Computed values

Within G0W0@ωB97X-D3(BJ)//ωB97X-D3(BJ), gaseous nPrCOOH (name: butyric acid) (remark: not checked against measurements) is found to have a binding energy of occupied level 13, counted from the highest, with levels of like energy grouped of 21.1 eV, a binding energy of occupied level 14, counted from the highest, with levels of like energy grouped of 23.4 eV, a binding energy of occupied level 15, counted from the highest, with levels of like energy grouped of 25.6 eV, a binding energy of occupied level 16, counted from the highest, with levels of like energy grouped of 31.6 eV and a binding energy of occupied level 17, counted from the highest, with levels of like energy grouped of 34.2 eV.
gaseous TiH(iPr)3 (name: hydridotriisopropyltitanium) was studied in G0W0@ωB97X-D3(BJ)//ωB97X-D3(BJ) (remark: not checked against measurements), where its binding energy of occupied level 13, counted from the highest, with levels of like energy grouped equals 22.2 eV and its binding energy of occupied level 14, counted from the highest, with levels of like energy grouped equals 24.4 eV.
gaseous CoCp(CO)(OH2) (name: aqua(carbonyl)(cyclopentadienyl)cobalt) was studied in G0W0@ωB97X-D3(BJ)//ωB97X-D3(BJ) (remark: not checked against measurements; a ground state's spin is unsure), where its binding energy of occupied level 13, counted from the highest, with levels of like energy grouped equals 13.0 eV, its binding energy of occupied level 14, counted from the highest, with levels of like energy grouped equals 13.3 eV, its binding energy of occupied level 15, counted from the highest, with levels of like energy grouped equals 13.3 eV, its binding energy of occupied level 16, counted from the highest, with levels of like energy grouped equals 13.5 eV, its binding energy of occupied level 17, counted from the highest, with levels of like energy grouped equals 13.8 eV and its binding energy of occupied level 18, counted from the highest, with levels of like energy grouped equals 15.1 eV.
Within G0W0@ωB97X-D3(BJ)//ωB97X-D3(BJ), gaseous MnOCl2 (name: dichlorooxomanganese) (remark: not checked against measurements) is found to have a binding energy of occupied level 13, counted from the highest, with levels of like energy grouped of 14.2 eV, a binding energy of occupied level 14, counted from the highest, with levels of like energy grouped of 14.7 eV, a binding energy of occupied level 15, counted from the highest, with levels of like energy grouped of 14.9 eV, a binding energy of occupied level 16, counted from the highest, with levels of like energy grouped of 15.1 eV, a binding energy of occupied level 17, counted from the highest, with levels of like energy grouped of 15.1 eV and a binding energy of occupied level 18, counted from the highest, with levels of like energy grouped of 15.5 eV.
gaseous WCl4Br (name: bromotetrachlorotungsten) was studied in G0W0@ωB97X-D3(BJ)//ωB97X-D3(BJ) (remark: not checked against measurements), where its binding energy of occupied level 13, counted from the highest, with levels of like energy grouped equals 14.5 eV, its binding energy of occupied level 14, counted from the highest, with levels of like energy grouped equals 15.2 eV, its binding energy of occupied level 15, counted from the highest, with levels of like energy grouped equals 24.6 eV, its binding energy of occupied level 16, counted from the highest, with levels of like energy grouped equals 24.8 eV, its binding energy of occupied level 17, counted from the highest, with levels of like energy grouped equals 25.8 eV and its binding energy of occupied level 18, counted from the highest, with levels of like energy grouped equals 26.1 eV.
gaseous thd (name: the neutral radical of the 2,2,6,6-tetramethyl-3,5-heptanedionato ligand) was studied in G0W0@ωB97X-D3(BJ)//ωB97X-D3(BJ) (remark: not checked against measurements), where its binding energy of occupied level 13, counted from the highest, with levels of like energy grouped equals 14.1 eV, its binding energy of occupied level 14, counted from the highest, with levels of like energy grouped equals 14.5 eV, its binding energy of occupied level 15, counted from the highest, with levels of like energy grouped equals 14.7 eV, its binding energy of occupied level 16, counted from the highest, with levels of like energy grouped equals 15.1 eV, its binding energy of occupied level 17, counted from the highest, with levels of like energy grouped equals 15.3 eV and its binding energy of occupied level 18, counted from the highest, with levels of like energy grouped equals 15.5 eV.
gaseous RuH(CO)2 (name: dicarbonylhydridoruthenium) was studied in G0W0@ωB97X-D3(BJ)//ωB97X-D3(BJ) (remark: not checked against measurements), where its binding energy of occupied level 13, counted from the highest, with levels of like energy grouped equals 34.6 eV.
gaseous Fe(NO)2 (name: dinitrosyliron) was studied in G0W0@ωB97X-D3(BJ)//ωB97X-D3(BJ) (remark: not checked against measurements; spin-contaminated), where its binding energy of occupied level 13, counted from the highest, with levels of like energy grouped equals 17.1 eV, its binding energy of occupied level 14, counted from the highest, with levels of like energy grouped equals 17.8 eV, its binding energy of occupied level 15, counted from the highest, with levels of like energy grouped equals 20.5 eV, its binding energy of occupied level 16, counted from the highest, with levels of like energy grouped equals 21.4 eV, its binding energy of occupied level 17, counted from the highest, with levels of like energy grouped equals 22.5 eV and its binding energy of occupied level 18, counted from the highest, with levels of like energy grouped equals 23.1 eV.
gaseous YCl2(NHMe) (name: dichloro(methylamido)yttrium) was studied in G0W0@ωB97X-D3(BJ)//ωB97X-D3(BJ) (remark: not checked against measurements), where its binding energy of occupied level 13, counted from the highest, with levels of like energy grouped equals 26.6 eV and its binding energy of occupied level 14, counted from the highest, with levels of like energy grouped equals 33.2 eV.
Within G0W0@ωB97X-D3(BJ)//ωB97X-D3(BJ), gaseous IrCl2Br (name: bromodichloroiridium) (remark: not checked against measurements) is found to have a binding energy of occupied level 13, counted from the highest, with levels of like energy grouped of 13.0 eV, a binding energy of occupied level 14, counted from the highest, with levels of like energy grouped of 13.6 eV, a binding energy of occupied level 15, counted from the highest, with levels of like energy grouped of 13.8 eV, a binding energy of occupied level 16, counted from the highest, with levels of like energy grouped of 13.9 eV, a binding energy of occupied level 17, counted from the highest, with levels of like energy grouped of 14.1 eV and a binding energy of occupied level 18, counted from the highest, with levels of like energy grouped of 14.9 eV.
gaseous StBu (name: tert-butanethiyl radical) was studied in G0W0@ωB97X-D3(BJ)//ωB97X-D3(BJ) (remark: not checked against measurements), where its binding energy of occupied level 13, counted from the highest, with levels of like energy grouped equals 22.1 eV, its binding energy of occupied level 14, counted from the highest, with levels of like energy grouped equals 22.6 eV, its binding energy of occupied level 15, counted from the highest, with levels of like energy grouped equals 22.7 eV and its binding energy of occupied level 16, counted from the highest, with levels of like energy grouped equals 26.2 eV.
Within G0W0@ωB97X-D3(BJ)//ωB97X-D3(BJ), gaseous Ta(NEtMe) (name: (ethylmethylamido)tantalum) (remark: not checked against measurements) is found to have a binding energy of occupied level 13, counted from the highest, with levels of like energy grouped of 15.9 eV, a binding energy of occupied level 14, counted from the highest, with levels of like energy grouped of 16.3 eV, a binding energy of occupied level 15, counted from the highest, with levels of like energy grouped of 19.4 eV, a binding energy of occupied level 16, counted from the highest, with levels of like energy grouped of 21.9 eV, a binding energy of occupied level 17, counted from the highest, with levels of like energy grouped of 24.0 eV and a binding energy of occupied level 18, counted from the highest, with levels of like energy grouped of 27.5 eV.